Computed values

RbScGeBr3Cl3 (No. 1) by PBEsol → K_0 14 GPa